Computed values

Q: What does r2SCAN meta-GGA give for C substituting for O adjacent to N substituting for O (C_O–N_O) in baddeleyite-type HfO2 (charge +3, on the O site with 3 Hf at 2.04 to 2.14 Å, atom: N with 1 C at 1.18 Å and 3 Hf at 2.33 to 2.77 Å, part of the defect)?
A: The ground-state Bader charge of N is -1.54 e.

Task: estimate the r2SCAN ΔSCF on r2SCAN+rVV10 geometries result for a Si atom (in C3H9Si; bonded to 3 C, and to Si of the surface) of the adsorbed product of the step Si-H* + SiMe3(NMe2) → Si-SiMe3* + HNMe2 on Si0.5Ge0.5(100)(2×1) surface with one hydrogen atom bonded to each end of every dimer (adsorption density 0.82 nm⁻²) (remark: not checked against measurements; one random arrangement of the alloy; the product may have lower forms).
Answer: Si 2p3/2 core-level shift relative to Si bonded to N and 3 C in gas-phase SiMe3(NMe2) -1.39 eV, initial-state part of the Si 2p3/2 shift (relative to Si bonded to N and 3 C in gaseous SiMe3(NMe2)) 0.58 eV and final-state (screening) part of the Si 2p3/2 shift (relative to Si bonded to N and 3 C in gaseous SiMe3(NMe2)) -1.97 eV

Task: estimate the LAK result for Li2Ca2Ta3O10 (space group I4/mmm, No. 139) (relaxed using the r2SCAN functional).
Answer: G/A (ballistic) across (001) 0.0127 ×10¹⁵ S/m², G/A (ballistic) across (100) 0.217 ×10¹⁵ S/m², G/A (ballistic) across (110) 0.214 ×10¹⁵ S/m², G/A (ballistic) across (101) 0.214 ×10¹⁵ S/m² and G/A (ballistic) across (111) 0.213 ×10¹⁵ S/m²

Task: estimate the r2SCAN+rVV10 result for W(NtBu)2(NMe2)2 adsorbed on Mo(110), with half a layer of O in threefold hollows (2×1) (coverage 0.55 per nm², intact).
Answer: d_min(N_ads-Mo_surf) 2.35 Å, d_min(W_ads-O_surf) 2.23 Å, largest Δd(W-N) on adsorption 0.191 Å and largest Δd(C-N) on adsorption 0.034 Å

Q: What does HSE06 ΔSCF on r2SCAN+rVV10 geometries give for a C atom (in C5H7O2; bonded to 3 H and C; C-C 1.53 Å) of reacted acetylacetone (enol) (split into C5H7O2 (on Al and N) and H (on N)) on clean AlN(10-10) slab (adsorption density 1.08 nm⁻²) (remark: its lab check passed, but had no case like this; other products may be lower)?
A: The C 1s core ionization energy (relative to the vacuum level of the surface with no adsorbate, calibrated using one experimental peak) is 288.67 eV.

Q: What does transition-state theory on RPBE//r2SCAN+rVV10 give for the reaction AsH3(g) + CH3* → AsH2* + CH4(g) (exchange with a surface group; the molecule's H atom bonds to the surface group's C atom, and the rest of the molecule stays on the surface) at a surface Ga atom on otherwise bare GaAs(110) (H adsorbed on a neighbouring As atom, 1.35 nm² slab cell) (remark: not checked against measurements; the barrier may be largely the molecule's release from another site)?
A: The log₁₀ of the rate of crossing the barrier from the gas, per free site, in s⁻¹, at p = 1 Torr and T = 400 °C is -10.7, the log₁₀ of the rate of crossing the barrier from the gas, per free site, in s⁻¹, at p = 1 Torr and T = 550 °C is -8.4 and the log₁₀ of the rate of crossing the barrier from the gas, per free site, in s⁻¹, at p = 1 Torr and T = 700 °C is -6.7.

Q: What does r2SCAN with semicore states give for a Zn atom (bonded to 4 O at 1.88 to 2.02 Å) in amorphous In-Ga-Zn oxide (In:Ga:Zn = 3:1:2) (defect-free, quenched sample 5) (remark: such values missed their lab check; a learned potential made the glass; the sign means little, as η is near 1)?
A: The C_Q (e²qQ/h) of ⁶⁷Zn is -16.0 MHz.

Task: estimate the GGA-PBEsol result for the band of the antisymmetric Si-O stretch of O bonded to two Si (one mode per cell) at the reacting site before the step O-H* + O-SiCl3* → (O)2SiCl2* + HCl (earlier: SiCl4 binds at O-H and loses Cl as HCl) on amorphous SiO2 with 4.1 OH per nm² (1.5 nm² cell) (remark: not checked against measurements; one small patch, and a learned potential made the glass; rough, from few k-points).
Answer: sum of the two in-plane components of the infrared intensity per cell 270 km/mol

Q: What does RPBE give for Ru (space group P6_3/mmc, No. 194) (relaxed [0001] tensile loading at a fixed hydrostatic pressure of 8 GPa, with the pressurized crystal as the stress and strain reference) (remark: not checked against measurements; in r2SCAN an instability sets in before the peak)?
A: The ideal tensile strength (first maximum of the true stress) is 52.8 GPa and the engineering tensile strain at peak stress is 17.5 %.

Task: estimate the HSE06 hybrid DFT result for interstitial N in beta-Ga2O3 (space group C2/m) (net spin 1 μB at charge +2 and 2 μB at charge +1, in a metastable form at charge +2) (remark: the host also self-traps holes; such energies were too low in their lab check).
Answer: vertical hole photoionization energy of the defect in charge state +2 3.13 eV

Q: What does r2SCAN+rVV10 give for one triplet O2 molecule in porous organosilicate glass (SiCOH) with a CH3:Si ratio of 2:3 (Si27C18O45H54 model) (static, min.-energy site, 1 cell, d(center–nearest atom) = 3.1 Å in pristine glass, min. contact d(O···H) = 2.83 Å) (remark: the glass is a bond-switching model; the search can miss sites where the gas takes an electron or reacts)?
A: The molecular Bader charge is -0.01 e, the guest-to-free-molecule spin moment ratio is 0.99, the molecular bond length d is 1.223 Å, the Δr_max of the host atoms is 0.07 Å and the ΔE_strain of the amorphous host is 0.00 eV.

Task: estimate the LC-ωPBE-D3(BJ)/SMD//B3LYP-D4 result for the aqueous cleavage of the Si-Si bond of SiH(OH)-SiH2 in the ring SiH(OH)(SiH2)4 (a cluster model of amorphous silicon) by water (microsolvated by 3 additional waters, in pure water, direct adduct-free channel) (remark: this method missed its lab check).
Answer: Gibbs free energy barrier at 25 °C (largest rise from the reactants or any preceding minimum) 100.3 kJ mol⁻¹ and log10 k (Eyring, per bond, k in s⁻¹, 25 °C, pure water) -4.8

Task: estimate the scalar-relativistic LDA result for the Co–Ba pair (neutral atoms, isolated) (lowest state found, impact parameter b = 0, vs. Ecm) (remark: not checked against measurements).
Answer: minimum approach distance at an energy of 1000 eV 0.627 Å and minimum approach distance at an energy of 3000 eV 0.4514 Å

Task: estimate the HSE06 on r2SCAN geometries result for an O atom (bonded to 2 In, 1 Ga and 1 Zn; 3.84 Å from the defect) at interstitial H (charge -1; as H on metal; nearest metals In at 1.7 Å, In at 2.1 Å, Zn at 2.9 Å, Ga at 3.0 Å and In at 3.1 Å) in amorphous In-Ga-Zn oxide (In:Ga:Zn = 4:2:3) (remark: such values missed their lab check; a learned potential made the glass; usually not the lowest form at this charge).
Answer: ¹⁷O C_Q 2.67 MHz

Task: estimate the r2SCAN+rVV10 result for XeF2 adsorbed on TiN(111), with a full layer of O in the places of the next N, and H on one O in three (coverage 1.08 per nm², reacted: split into Xe (unbound) and 2 × F (on Ti), 2 Xe-F bonds opened) (remark: an idealized termination).
Answer: net Bader charge on the adsorbate's original atoms -1.31 e and change in surface work function due to the adsorbate 0.87 eV

Task: estimate the HISS result for H interstitial near the m-HfO2(001)/a-SiO2 interface (inside the monoclinic HfO2 layer, 5.6 Å away from interface 2, 1-fold coordinated by O at charge +1 and 3-fold by Hf at charge -1) (remark: one site in one model; a metastable level in HSE06; the H stays a proton, with its electrons on the stack's own atoms; the same calculation in HSE06 missed its lab check).
Answer: (+1/0) charge transition level above the VBM of monoclinic HfO2 6.15 eV

Q: What does PBEsol on rescaled r2SCAN geometries give for WC (space group P-6m2, No. 187) (remark: not checked against measurements)?
A: The ballistic conductance per cross-sectional area of the bulk crystal for [1-100] transport at room temperature is 0.303 ×10¹⁵ S/m².

Q: What does harmonic transition-state theory on r2SCAN+rVV10//rev-vdW-DF2 give for cyclo[CCH(O)CH2CH2CCHCH2CH2]* → cyclo[CCH(O)CH2CH2CCHCH2CH]* + H* on Rh(111) (remark: the same calculation in rev-vdW-DF2 missed its lab check on barriers; the slab's lower magnetic state isn't used)?
A: The log10(k1/s⁻¹), forward step, T = 200 °C is 11.1, the log10(k1/s⁻¹), forward step, T = 300 °C is 11.5, the log10(k1/s⁻¹), forward step, T = 400 °C is 11.8 and the log₁₀(k_−1/s⁻¹), reverse step, per site with θ = 1 for each reacting adsorbate, T = 300 °C is 6.7.

Q: What does binary-encounter-Bethe (BEB) theory on Hartree-Fock orbitals with an ωB97M-V threshold give for gaseous Mo(C4H6)(CO)4 (name: (butadiene)tetracarbonylmolybdenum) (remark: not checked against measurements; Hartree-Fock's electronic state may differ from DFT's)?
A: The total ionization cross section at an incident electron energy of 8 eV is 0.103 Å², the total ionization cross section at an incident electron energy of 10 eV is 0.969 Å², the total ionization cross section at an incident electron energy of 12 eV is 2.18 Å², the total ionization cross section at an incident electron energy of 15 eV is 3.96 Å², the total ionization cross section at an incident electron energy of 20 eV is 7.91 Å² and the total ionization cross section at an incident electron energy of 30 eV is 15.4 Å².

Task: estimate the HSE06 hybrid DFT result for wurtzite ZnO with Li on 16.7% of the cation sites and In on 16.7% of the cation sites (stress-free, one quasi-random Zn32Li8In8O48 cell) (remark: the same calculation in r2SCAN+rVV10 missed its lab check).
Answer: high-frequency relative permittivity ε∞ perpendicular to c 3.72 and high-frequency dielectric constant parallel to the c axis 3.78

Q: What does LAK + Boltzmann transport with a constant relaxation time give for Ti3Pt5 (space group Ibam, No. 72) (at the r2SCAN equilibrium geometry, lattice constants ordered a < c < b) (remark: the same calculation in r2SCAN missed its lab check on Hall coefficients for a constant mean free path)?
A: The weak-field ordinary Hall coefficient at 295 K with the magnetic field along the a axis is 1.62 ×10⁻¹⁰ m³/C, the ordinary low-field Hall coefficient RH for B ∥ b at 295 K (negative for electrons) is 2.63 ×10⁻¹⁰ m³/C, the RH (ordinary, B → 0, B ∥ c, T = 295 K, negative if electron-like) is 4.48 ×10⁻¹⁰ m³/C and the ordinary RH at 295 K (low-field limit, directional average, negative if electron-like) is 2.91 ×10⁻¹⁰ m³/C.

Q: What does r2SCAN on r2SCAN+rVV10 geometries give for a C atom (in C2H6AlO; bonded to 3 H and C) of the adsorbed product of the step O-AlEt2* + H2O → O-AlEt(OH)* + C2H6 (earlier: AlEt3 monomer binds at O-H and loses Et as C2H6) on hydroxylated α-Al2O3(0001) termination with 15.3 μ-OH/nm² (adsorption density 0.73 nm⁻²) (remark: the product may have lower forms)?
A: The ground-state Bader charge of C is 0.04 e, the Bader charge of C with the core hole (hole charge included) is -1.08 e and the increase in the adsorbate's Bader electron population with the core hole (an overestimate of the charge transfer) is 0.08.

Q: What does r2SCAN meta-GGA give for substitutional Sc on the Cu site at the (111) extrinsic stacking fault in Cu (space group Fm-3m, No. 225)?
A: The Bader charge on Sc at the site closest to the fault plane is 1.51 e, the distance between scandium and its closest atom, for Sc on the site nearest the fault plane is 2.602 Å, the Bader charge of Sc far from the fault is 1.51 e, the shortest bond length of Sc in the bulk-like region away from the fault is 2.601 Å and the relaxation volume at a bulk-like site far from the fault plane is 9.4 Å^3.

Task: estimate the ωB97M-V/C-PCM//B3LYP-D4 with no outer waters result for the reaction [SiF2(OH)2] + HF ⇌ [SiF3(OH)(H2O)] in aqueous solution (remark: not checked against measurements, and ωB97M-V/SMD's mean absolute error on binding constants is 8.1 log units).
Answer: log K at 25 °C 0.3

Q: What does GGA-PBEsol give for the coincidence interface of Mo(110) with β-Si3N4(0001) (matched at 15:2 surface cells, rotated by 19.5°, Si3N4 strained by 3.6% and 1.5%) (remark: the same calculation in r2SCAN missed its lab check; an idealized interface; the partner is strained, as a thick film wouldn't be; a lower structure may exist)?
A: The adhesion energy is 3.40 J m-2 and the work of separation with each face keeping its interfacial atoms is 3.54 J m-2.

Task: estimate the rev-vdW-DF2 result for CH2N_ad → CH2_ad + N_ad on RhSi(011) (MnP-type, Si-terminated, axes b < a < c).
Answer: length of the breaking C-N bond in the transition state 2.14 Å, TS imaginary mode frequency with a frozen slab (absolute value) 389 1/cm, transition-state net Bader charge of the adsorbate -1.87 e and ΔE_ZPE‡ for the forward reaction -0.05 eV

Task: estimate the r2SCAN meta-GGA result for an O atom (bonded to 1 In and 2 Ga; 2.91 Å from the defect) at interstitial H (charge -1; as a hydroxyl; nearest metals Ga at 2.5 Å, In at 2.6 Å, Ga at 2.6 Å, In at 2.8 Å and Ga at 2.9 Å) in amorphous In-Ga oxide (In:Ga = 1:2) (remark: not checked against measurements; a learned potential made the glass; metals trap two of the electrons, and in HSE06 such forms are almost never as stable as charge +1; includes a lasting rearrangement of the glass; without the cell's charged background, about 0.2 eV higher per unit of positive charge; with the core hole its sign may differ).
Answer: initial-state O 1s core-level binding energy shift relative to the O average in the defect-free film -0.18 eV and initial-state chemical shift of the O 1s XPS binding energy from the same atom's defect-free value -0.16 eV

Task: estimate the r2SCAN + defect scattering theory result for Os2Al3 (space group I4/mmm, No. 139) (remark: not checked against measurements).
Answer: off-stoichiometry residual resistivity coefficient per at.% Os excess, for Os atoms occupying 2an Al sites at low defect concentration 57.5 μΩ·cm

Task: estimate the RPBE//rev-vdW-DF2 result for breakdown of Al(C2H5)3F already adsorbed on Al/Ir-terminated IrAl(110) into Al(C2H5)2F* and C2H5* (remark: a bond is so stretched that an adsorbate may be little more than its pieces).
Answer: activation energy from the adsorbed reactant 0.11 eV

Task: estimate the LAK on r2SCAN geometries result for a Zn atom (neighbours O at 1.94, 1.95, 1.97 and 1.99 Å; nearest metal Ga at 2.83 Å; 2.58 Å from the defect) at interstitial H (charge 0; as H on metal; nearest metals Zn at 1.8 Å, Zn at 1.8 Å, Zn at 2.0 Å, Zn at 2.6 Å and Ga at 2.8 Å) in amorphous Ga-Zn oxide (Ga:Zn = 1:2) (remark: a learned potential made the glass; the structure isn't a minimum in HSE06; the isotropic part lacks core polarization; this form is never the stable one in HSE06).
Answer: isotropic value of the ⁶⁷Zn hyperfine A tensor -9.3 MHz, smallest-magnitude principal value of the ⁶⁷Zn hyperfine tensor -8.8 MHz, ⁶⁷Zn hyperfine principal value (intermediate in magnitude) -9.1 MHz and principal ⁶⁷Zn HFCC (largest in magnitude) -9.9 MHz

Q: What does G0W0 from r2SCAN + r2SCAN relaxation energies give for W in an interstitial position (W_i) in ferroelectric LiTaO3 (remark: a lower state may be missing; spin-orbit coupling matters here, and is left out; less sure for a partly filled d or f shell; an unsure finite-size correction; the host's gap is unsure; the guest may have taken a host atom's site; not converged with the cell's size; not checked against measurements)?
A: The charge-state transition level (5+/6+) referenced to the VBM is 3.17 eV.

Q: What does HSE06 hybrid DFT give for antisite C on the Si sublattice adjacent to a missing Si atom (C_Si–V_Si) in 4H-SiC (4H polytype, charge -2, spin 1, on the hexagonal site of Si and the quasi-cubic site of Si, about C1 symmetry, nucleus: Si with 4 C at 1.83 to 1.93 Å, 3.53 Å from the atom with the most spin) (remark: the isotropic part lacks core polarization)?
A: The weakest principal silicon-29 hyperfine coupling is 15.0 MHz, the ²⁹Si hyperfine parameter A2 (principal values ordered by magnitude) is 15.0 MHz and the ²⁹Si A-tensor eigenvalue of greatest magnitude is 15.6 MHz.